Task: estimate the PBEsol result for AgGa₂LiS₄ [I4̄2m, tetragonal] ((001) in-plane biaxial strain of +2.4%, no out-of-plane cell relaxation) (remark: doubtful).
Answer: directional harmonic mean hole mass ⟨1/mh*⟩⁻¹ 0.593 m0 and E_strain 8.943 meV atom⁻¹

Task: estimate the GW (G0W0@LDA) result for Cd₂MgS₃ [P3m1, trigonal].
Answer: computed lowest direct band-gap energy E_dir 2.727 eV